{"compound": "MgZrIrCo intermetallic", "space_group": "F-43m", "method": "HISS", "remark": "without LO-TO splitting", "highest zone-center phonon [cm-1]": 325}
{"compound": "barium copper arsenide BaCu2As2", "space_group": "P4/nmm", "system": "+2.4% shear strain between [001] and [100]", "method": "GGA-PBEsol", "remark": "without LO-TO splitting", "highest zone-center phonon [cm-1]": 199}